Calculated properties

Within r2SCAN, κ-Zr9Mo4S is found to have a nearest neighbours (Zr–S) of 2.70 Å, a nearest neighbours (Mo–Mo) of 2.71 Å and a nearest neighbours (Zr–Mo) of 2.90 Å.
Within r2SCAN, Sr2Ni5Cu5 in Pmmm is found to have a nearest neighbours (Ni–Cu) of 2.44 Å, a nearest neighbours (Cu–Cu) of 2.50 Å and a nearest neighbours (Sr–Cu) of 2.89 Å.
C12H8I4N2O2Ru in P-1 was studied in r²SCAN+rVV10, where its nearest neighbours (H–C) equals 1.08 Å, its nearest neighbours (C–O) equals 1.14 Å, its nearest neighbours (N–C) equals 1.34 Å, its nearest neighbours (Ru–C) equals 1.87 Å, its nearest neighbours (Ru–I) equals 2.71 Å and its nearest neighbours (I–I) equals 2.82 Å.
Within r2SCAN, La2Ni3RhGe4 in P-4m2 is found to have a nearest neighbours (Ni–Ge) of 2.42 Å, a nearest neighbours (Rh–Ge) of 2.47 Å and a nearest neighbours (La–Ge) of 3.20 Å.
Within r²SCAN+U+rVV10, CsV2Br8 in P-1 is found to have a nearest neighbours (V–Br) of 2.32 Å and a nearest neighbours (Cs–Br) of 3.78 Å.
Within r2SCAN, MgRh4Ir3 in C2/m is found to have a nearest neighbours (Ir–Ir) of 2.66 Å, a nearest neighbours (Rh–Ir) of 2.66 Å, a nearest neighbours (Rh–Rh) of 2.67 Å and a nearest neighbours (Mg–Rh) of 2.71 Å.
Li3TiV4O8 in C2/m was studied in r²SCAN+U, where its nearest neighbours (Ti–O) equals 1.99 Å, its nearest neighbours (V–O) equals 2.06 Å and its nearest neighbours (Li–O) equals 2.12 Å.
Within r2SCAN, Ca10VO4(PO4)5F2 in Pm is found to have a nearest neighbours (P–O) of 1.53 Å, a nearest neighbours (V–O) of 1.69 Å, a nearest neighbours (Ca–F) of 2.29 Å and a nearest neighbours (Ca–O) of 2.29 Å.
Ti6CrIr5 in Cmmm was studied in r2SCAN, where its nearest neighbours (Ti–Cr) equals 2.63 Å and its nearest neighbours (Ti–Ir) equals 2.64 Å.
Within r2SCAN, Ti4WIr5 in P4/mmm is found to have a nearest neighbours (Ti–Ir) of 2.69 Å and a nearest neighbours (W–Ir) of 2.76 Å.
NaSrMg2F7 in Imma was studied in r2SCAN, where its nearest neighbours (Mg–F) equals 1.99 Å, its nearest neighbours (Na–F) equals 2.17 Å and its nearest neighbours (Sr–F) equals 2.34 Å.
Ni2PdCu9 in P4/mmm was studied in r2SCAN, where its nearest neighbours (Cu–Cu) equals 2.50 Å, its nearest neighbours (Ni–Cu) equals 2.50 Å and its nearest neighbours (Pd–Cu) equals 2.54 Å.
BaIrIn in C2/m was studied in r2SCAN, where its nearest neighbours (Ir–Ir) equals 2.55 Å, its nearest neighbours (Ir–In) equals 2.74 Å and its nearest neighbours (Ba–Ir) equals 2.98 Å.
Zr5W in Cm was studied in r2SCAN, where its nearest neighbours (Zr–W) equals 2.80 Å and its nearest neighbours (Zr–Zr) equals 3.04 Å.
MnRh4ZnGa2 in P4/mmm was studied in r2SCAN, where its nearest neighbours (Rh–Ga) equals 2.59 Å, its nearest neighbours (Rh–Zn) equals 2.59 Å and its nearest neighbours (Mn–Rh) equals 2.61 Å.
Within r²SCAN+U, CaFe3(CO3)4 in R3 is found to have a nearest neighbours (C–O) of 1.28 Å, a nearest neighbours (Fe–O) of 2.06 Å and a nearest neighbours (Ca–O) of 2.40 Å.
Within r2SCAN, La3ZrAl8 in R3m is found to have a nearest neighbours (Al–Al) of 2.75 Å, a nearest neighbours (Zr–Al) of 3.22 Å and a nearest neighbours (La–Al) of 3.25 Å.
Within r2SCAN, HfTiMoAl in F-43m is found to have a nearest neighbours (Hf–Al) of 2.82 Å, a nearest neighbours (Hf–Mo) of 2.82 Å and a nearest neighbours (Ti–Mo) of 2.82 Å.
Within r2SCAN, LaMg2GaSn in I4mm is found to have a nearest neighbours (Ga–Sn) of 2.66 Å, a nearest neighbours (Mg–Ga) of 2.74 Å and a nearest neighbours (La–Sn) of 3.45 Å.
CsSrRhF6 in Imma was studied in r2SCAN, where its nearest neighbours (Rh–F) equals 1.98 Å, its nearest neighbours (Sr–F) equals 2.36 Å and its nearest neighbours (Cs–F) equals 3.01 Å.
Within r²SCAN+rVV10, YAlSe3 in Pm is found to have a nearest neighbours (Al–Se) of 2.32 Å and a nearest neighbours (Y–Se) of 2.80 Å.
TaMo5 in P4/mmm was studied in r2SCAN, where its nearest neighbours (Mo–Mo) equals 2.73 Å and its nearest neighbours (Ta–Mo) equals 2.78 Å.
Within r2SCAN, La5ZnIn4 in P4/mmm is found to have a nearest neighbours (La–Zn) of 3.24 Å and a nearest neighbours (La–In) of 3.42 Å.
Within r2SCAN, La2TiN3H in Immm is found to have a nearest neighbours (Ti–H) of 1.86 Å, a nearest neighbours (Ti–N) of 1.99 Å and a nearest neighbours (La–N) of 2.49 Å.